DFT results

two-atom system of uncharged Ba and W in free space, lowest electronic state found, relative to the separated-atom limit by scalar-relativistic LDA (remark: not checked against measurements; lacks spin-orbit coupling, which matters here) -> interaction energy ΔE_int at 1.2 Å 128.8 eV, interaction energy ΔE_int at 1.3 Å 83.29 eV, interaction energy ΔE_int at 1.4 Å 53.80 eV, interaction energy ΔE_int at 1.5 Å 34.02 eV, interaction energy ΔE_int at 1.6 Å 20.73 eV, interaction energy ΔE_int at 1.8 Å 6.376 eV
baddeleyite-type HfO₂, oxygen-site tellurium, O sublattice position coordinated by 4 Hf atoms, mean separation 2.20 Å, total spin magnetization 1 μB (charge state +3), 0 μB (charge state +2), metastable state of the +2 defect by DFT (r2SCAN) (remark: it has rearranged away from the named sites; one charge is never the lowest (negative U); the host also self-traps holes; such barriers missed their lab check, and real ones can be far lower) -> E_b,p (classical, CC diagram, q = +2 before capture) 0.10 eV, Marcus barrier for hole capture in charge state +2 0.05 eV
freestanding (001)-oriented monoclinic Hf₀.₅Zr₀.₅O₂ (P21/c) thin film with a thickness of 6 cation layers, 2 HCl adsorbed on each side of the slab per 27 Å² cell, alternating Hf and Zr cation planes by r2SCAN+rVV10 (remark: not checked against measurements; sensitive to the arrangement of H) -> mean metal–ligand bond distance ⟨d⟩ in metal layer 1 numbered from the termination with the higher vacuum level 2.191 Å, mean metal–ligand bond distance ⟨d⟩ in metal layer 2 numbered from the termination with the higher vacuum level 2.130 Å, mean metal–ligand bond distance ⟨d⟩ in metal layer 3 numbered from the termination with the higher vacuum level 2.132 Å, mean metal–ligand bond distance ⟨d⟩ in metal layer 4 numbered from the termination with the higher vacuum level 2.132 Å, mean metal–ligand bond distance ⟨d⟩ in metal layer 5 numbered from the termination with the higher vacuum level 2.130 Å, mean metal–ligand bond distance ⟨d⟩ in metal layer 6 numbered from the termination with the higher vacuum level 2.189 Å
third transition state in the aqueous cleavage of the Ta-O bond of TaO(OH)2-OTaO(OH)2 (a cluster model of Ta2O5) by HF with H3O⁺, 3 further explicit waters, etchant at 1 mol/L, its parts already together, a path on which the metal first binds the new group; at this point: Ta-O breaks by ωB97M-V/SMD//B3LYP-D4 -> Wiberg bond index (WBI) for the Ta-O bond to the departing group 0.04, net atomic charge of the tantalum centre from intrinsic atomic orbitals 2.11 e, IAO charge on the leaving O -0.75 e
Ta in Im3̄m, He interstitial at the (112) CTB, translated along the interface relative to the ideal geometry by RPBE on r2SCAN geometries (remark: not checked against measurements; may not be converged with the cell's size) -> segregation energy for the most stable site in the planar fault, with negative values meaning binding 0.018 eV
fluorine impurity at the (101̄2)[12̄10] symmetric tilt boundary in hexagonal close-packed ruthenium, 1 solute atom per 0.69 nm² by DFT (PBEsol) (remark: only its sign in r2SCAN was checked against measurements) -> ΔW_sep per solute atom (Rice-Wang), as-cleaved solute site, negative for embrittlement -2.92 eV
ZnO (P63mc) with F on 2.78% of the O sites (1.2×10²¹ cm⁻³), periodic array of neutral dopants, at the undoped r2SCAN lattice, site symmetry 3m by DFT (r2SCAN) (remark: not checked against measurements) -> interatomic distance from F averaged over its first nearest neighbors (1NN) 2.160 Å, shortest F nearest-neighbor distance 2.153 Å, longest bond distance from F to its first coordination shell 2.182 Å, displacement of the F atom from its ideal lattice site 0.00 Å, ⟨d_NN⟩ of the replaced atom in the pure host 1.973 Å
Si₂H₆ adsorbed on the Mo(321) surface by detailed balance with unit sticking on r2SCAN+rVV10//rev-vdW-DF2 (remark: the same calculation in rev-vdW-DF2 missed its lab check on binding energies; some starts fell apart, so it may be short-lived) -> log10 of the desorption rate constant in s⁻¹ at 200 °C -17.3, log10 of the desorption rate constant in s⁻¹ at 300 °C -11.4, log10 of the desorption rate constant in s⁻¹ at 400 °C -7.3
α-cristobalite SiO2(101) with 4.9 single silanols per nm², etch step (*O)3Si(OH) + HCOOH(g) → (*O)2Si(OCHO)(OH) + *OH (HCOOH breaking the Si-O back bond), 1.63 nm² cell by HSE06-D3(BJ)//r2SCAN+rVV10 (remark: r2SCAN+rVV10 missed its lab check on barriers) -> intrinsic activation barrier (referenced to the adsorbed reactants) 1.70 eV, ΔE‡ measured from the separated reactants 0.87 eV, E_a (reverse) 0.16 eV, effective barrier (largest energy rise from an earlier to a later state along the pathway) 1.70 eV
gaseous PbMe, name: methyllead by B2GP-PLYP-D3(BJ)//ωB97X-D3(BJ) (remark: not checked against measurements) -> VIE 6.74 eV, adiabatic IE 6.73 eV, vertical EA 0.56 eV, EA_ad 0.60 eV, anion VDE 0.62 eV
bare Si(100) in the p(2×2) buckled-dimer reconstruction, Cl atom (bonded to Si of the surface) of reacted ClF3 (split into Cl (on Si) and 3 × F (on Si)), surface coverage 0.85 nm⁻² by r2SCAN ΔSCF on r2SCAN+rVV10 geometries (remark: other products may be lower) -> Cl 2p3/2 BE (vs. E_vac of the adsorbate-free surface, one-point calibration to experiment) 203.96 eV
CH₂C(C)CH₂(ads) → CH₂CC(ads) + CH₂(ads) on RuAl(100) with Al termination by harmonic transition-state theory on r2SCAN+rVV10//rev-vdW-DF2 (remark: the same calculation in rev-vdW-DF2 missed its lab check on barriers) -> log10 of the forward rate constant in s⁻¹ at 200 °C -10.4, log10 of the forward rate constant in s⁻¹ at 300 °C -6.2, log10 of the forward rate constant in s⁻¹ at 400 °C -3.2, log₁₀(k_−1/s⁻¹), reverse step, per site with θ = 1 for each reacting adsorbate, T = 300 °C 4.5
B-Ta₂O₅, tantalum-site silver, μ_i = μ_i(pure element) for every species by r2SCAN with HSE06 band edges (remark: not checked against measurements) -> defect formation energy at mid-gap 11.74 eV, thermodynamically stable charge state at E_F = E_VBM + E_g/2 -3 e
gas-phase reaction WOF4(NCMe) → WOF4 + MeCN, NCMe: acetonitrile by PBE0-D3(BJ) -> reactant W-N distance to the leaving group 2.426 Å, total Mayer-Wiberg bond order to the leaving ligand 0.20, relaxed force constant of the breaking bond 61 N/m, Bader fragment charge of the leaving ligand before dissociation 0.07 e, vertical electronic dissociation energy (unrelaxed fragments) 90 kJ/mol
substitutional F on the O site in amorphous Ga-Zn-O (Ga:Zn = 1:5), threefold O site in the pristine host, with Ga at 1.80 Å and Zn at 1.89 and 1.98 Å by HISS (remark: a learned potential made the glass; not checked against measurements; one site in one model; the ion has left its site, so it's more like an interstitial near a neutral vacancy) -> trap depth E_c − E_t (1-/1+) -0.59 eV
pristine Ir(111), C atom (bonded to H and 2 O) of intact adsorbed HCOOH, surface coverage 0.98 nm⁻² by PBEsol ΔSCF on r2SCAN+rVV10 geometries (remark: not checked against measurements) -> vacuum-referenced C 1s BE shift (WF of the adsorbate-free surface added) from C coordinated to H and 2 O in HCOOH vapor -2.56 eV